Simulation summary

## substrate-free Hf0.5Zr0.5O2 film with a thickness of 8 cation layers, cut parallel to the (111) plane of the polar Pca21 crystal, polar axis c, Hf and Zr in alternate planes, in-plane lattice relaxed, with areas as cut, bare
r2SCAN+rVV10 results
remark: not checked against measurements; includes the effect of the field from its faces' net charge
energy gained by relaxing the in-plane lattice: 2.4 meV per cation